Q: What does rev-vdW-DF2 give for PbFCl-type bismuth oxybromide?
A: The conduction-band effective mass is 0.40 m_e.

Q: What does HSE06+D3 give for hexagonal nitrogen (N) (P63/mmc) (under 1 GPa pressure)?
A: The conduction-band effective mass is 1.40 m_e.

Task: estimate the GGA-PBEsol result for K2ZnGeSe4 (P4/nbm).
Answer: conduction-band effective mass 0.57 m_e

Q: What does MGGAC give for trigonal Hf2SnSSe5 (P3m1) ((0001) biaxial strain, ε∥ = +2%, ε⊥ = 0)?
A: The conduction-band effective mass is 0.50 m_e.

Task: estimate the AK13 result for triclinic C6H6In2F2O4 (P-1) (under 1 GPa pressure).
Answer: conduction-band effective mass 1.49 m_e

Task: estimate the r2SCAN+D3(BJ) result for triclinic C4H8N2O2Se (P-1) (remark: doubtful: the cell may not be fully relaxed).
Answer: conduction-band effective mass 3.66 m_e

Q: What does HSE06+D3(BJ) give for triclinic C2H18ZnN2O12S2 (P-1) (under 1 GPa pressure)?
A: The conduction-band effective mass is 0.77 m_e.

Q: What does rVV10 give for triclinic C22H12S4 (P-1) (remark: doubtful: the cell isn't fully relaxed)?
A: The conduction-band effective mass is 2.67 m_e.

Q: What does DFT-LDA give for orthorhombic CClN (Pmmn)?
A: The conduction-band effective mass is 0.89 m_e.

Q: What does GGA-PBEsol give for rhombohedral NaLiCa2I6 (R3)?
A: The conduction-band effective mass is 0.83 m_e.

Q: What does LDA+SOC give for a 2D form of WMoO6?
A: The conduction-band effective mass is 0.58 m_e.

Q: What does r²SCAN give for orthorhombic Li2InNiF8 (Cmmm) (under 6 GPa pressure) (remark: doubtful)?
A: The conduction-band effective mass is 3.00 m_e.

Task: estimate the r²SCAN result for orthorhombic Tl2MgFCl3 (Immm).
Answer: conduction-band effective mass 0.38 m_e

Q: What does GLLB-SC give for tetragonal Ba2CdN2 (I4/mmm)?
A: The conduction-band effective mass is 0.68 m_e.

Q: What does r²SCAN give for tetragonal CaAgTeF (P4/nmm)?
A: The conduction-band effective mass is 0.26 m_e.

Task: estimate the GGA-PBEsol result for Cu2GaAlS2Se2 (C2).
Answer: conduction-band effective mass 0.13 m_e

Q: What does HSE06+D3 give for hexagonal krypton (Kr) (P63/mmc) (uniaxially strained by +1% along [1-100])?
A: The conduction-band effective mass is 0.53 m_e.
Experiment gives unstrained Kr (solid, Fm-3m) an electron mass of 0.5 m_e (from Wannier series of methyl iodide impurity, impurity absorption spectra).

Q: What does GGA-PBEsol give for ZrTiO4 (Pmmm) (-2.4% uniaxial strain along [010]) (remark: doubtful)?
A: The conduction-band effective mass is 0.92 m_e.

Q: What does r²SCAN give for MgZrTe2 (P63/mmc)?
A: The conduction-band effective mass is 0.64 m_e.

Q: What does HISS give for monoclinic C16H6F4N2O2 (P21/c) (under 6 GPa pressure) (remark: doubtful)?
A: The conduction-band effective mass is 2.19 m_e.

Task: estimate the DFT-LDA result for orthorhombic C14H8N2Se3 (Pca21).
Answer: conduction-band effective mass 2.95 m_e

Task: estimate the rev-vdW-DF2 result for orthorhombic AuS2TaO7 (Cmcm).
Answer: conduction-band effective mass 0.84 m_e

Q: What does AM05 give for orthorhombic RbMgAuTe2 (Cmme) (remark: doubtful)?
A: The conduction-band effective mass is 0.34 m_e.

Q: What does HSE give for Sr3Mg2Li2As4 (P-3m1)?
A: The conduction-band effective mass is 0.38 m_e.

Task: estimate the WC result for orthorhombic YAuSnS3 (Cmcm) (remark: doubtful).
Answer: conduction-band effective mass 0.42 m_e

Q: What does GGA-PBEsol give for AlGaP2Te4Se4 (P1) (+0.5% uniaxial strain along [100])?
A: The conduction-band effective mass is 0.63 m_e.

Q: What does optPBE-vdW give for monoclinic Sn2PtS6 (C2/m)?
A: The conduction-band effective mass is 0.48 m_e.

Task: estimate the r²SCAN result for monoclinic Pb3MoO6 (C2/m) (-1% (001) biaxial strain).
Answer: conduction-band effective mass 0.71 m_e

Task: estimate the r²SCAN result for GaAl4As4Sb (Imm2) (-1.5% biaxial strain in the (001) plane) (remark: doubtful).
Answer: conduction-band effective mass 0.35 m_e

Task: estimate the MS-B86bl result for monoclinic Hf2TiSiO8 (P2/m) (remark: doubtful).
Answer: conduction-band effective mass 1.29 m_e

Task: estimate the GGA-PBEsol result for monoclinic AgCNS (+3% strain along [100], no Poisson relaxation).
Answer: conduction-band effective mass 0.66 m_e

Q: What does EV93 give for BaRhO6Br (P312)?
A: The conduction-band effective mass is 2.12 m_e.